Z phase (CrNNb), spin polarization neglected / r²SCAN / bulk modulus 299 GPa
tetragonal Ag2LaTe4Tl [P4mm], spin polarization neglected / r2SCAN+rVV10 / bulk modulus 40 GPa